Calculated properties

crystal; symmetry; theory; result; observed
SrMoO4; I41/amd; r²SCAN; "ρ 4.09 g/cm^3; formation energy with respect to competing phases 39 meV/atom; cohesive energy per atom 5.86 eV per atom"; SrMoO4 (scheelite, I41/a): density 4.662 g/cm³
KOH; Cmc21; r²SCAN; "ρ 2.29 g/cm^3; formation energy with respect to competing phases -184 meV/atom; cohesive energy per atom 3.45 eV per atom"; KOH (P21/m): density 2.1 g/cm³ (specific gravity), cohesive energy 980.82 kJ/mol (enthalpy of atomisation at 298.15 K)
LiSrSb; Pnma, no. 62; optB86b-vdW; "ρ 4.46 g/cm^3; formation energy with respect to competing phases -86 meV/atom"; -
SrTiSiO5; C2/c, no. 15; r²SCAN; "ρ 4.15 g/cm^3; formation energy with respect to competing phases 4 meV/atom; cohesive energy per atom 6.47 eV per atom"; -